crystal	symmetry	system	method	remark	spin-up minus spin-down electron count in the atom's Voronoi cell [electrons]
beta-silicon nitride	P6$_{3}$/m, #176	Sb substitutional on N, charge +1, spin 1/2, on the N site with 3 Si at a mean 1.74 Å, about Cs symmetry, nucleus: Si with 4 N at 1.70 to 1.84 Å, 4.99 Å from the atom with the most spin	r2SCAN on HSE06 geometries	this charge is never the stable one	0.005